Simulation summary

crystal  symmetry  system  functional  remark  isotropic ¹⁷O hyperfine coupling a [MHz]  axial ¹⁷O hyperfine coupling b (A∥ = a + 2b) [MHz]  quadrupole coupling eQVzz/h of ¹⁷O [MHz]  net spin on the atom (in its Voronoi cell) [electrons]
α-quartz SiO2  P3221  F on O's site next to interstitial H, charge -1, spin 1/2, about C1 symmetry, nucleus: O with 2 Si at 1.59 to 1.71 Å, 3.02 Å from the atom with the most spin  PBEsol on HSE06 geometries  this charge is never the stable one  -10.4  -3.45  -5.31  0.031